Computed values

formula	system	functional	remark	E_ea relative to the bulk conduction-band edge (mean of both sides) [eV]
isolated slab with 6 metal-atom layers built from bulk P21/c HfO2 in the (010) orientation	after adsorption of 2 NH3 per 26 Å² on each of the two surfaces	r2SCAN+rVV10	not checked against measurements; sensitive to the arrangement of H; the k-mesh can miss a band edge	0.17
freestanding (110)-oriented tetragonal Hf0.5Zr0.5O2 (P42/nmc) thin film with a thickness of 6 cation layers	-3% equibiaxial strain, adsorbate-free, plane-by-plane Hf/Zr alternation, hkl relative to a 3.6 × 3.6 × 5.2 Å cell	HSE06 on r2SCAN+rVV10 geometries	not checked against measurements; it may have no barrier to the lower form; only metastable; the k-mesh can miss a band edge	3.38
a free-standing (100) film of 8 cation layers cut from monoclinic (P21/c) ZrO2	bare	r2SCAN+rVV10	not checked against measurements; the k-mesh can miss a band edge	3.62